formula & symmetry & case & theory & result \\
\hline
Ca2SiTeSe3 & Amm2, orthorhombic & - & DFT-PBEsol & mean nearest-neighbor distance dNN(Te) 2.722 angstrom \\
BiCoO3 & Pnma & - & DFT (LDA) & density of states N(E) averaged over approximately EF ± 0.4 eV 0.606 states/eV per atom \\
CaRhAl11 & P-1 & neutral C interstitial, 26-atom cell & optB88-vdW & density of states N(E) averaged over approximately EF ± 0.4 eV 0.353 states/eV per atom \\
Hf2Ta3Ge4 & P21/c & neutral Ge-on-Ta antisite (14-fold site), 36-atom cell & DFT-HSE06 & density of states N(E) averaged over approximately EF ± 0.4 eV 0.279 states/eV per atom \\